Crystal, Space group, Theory, Result
InTi2I6, C2, DFT-HSE06, maximum magnitude of the atomic-sphere moment μ(Ti) 1.67 μ_B
MgMn3TiO8, Cm, DFT-HSE06, maximum magnitude of the atomic-sphere moment μ(Mn) 3.30 μ_B
Tl3Mn2SnCl9, P-3m1, DFT-HSE06, maximum magnitude of the atomic-sphere moment μ(Mn) 4.42 μ_B
NH4Fe(SO4)2, R3, DFT-HSE06, maximum magnitude of the atomic-sphere moment μ(Fe) 4.12 μ_B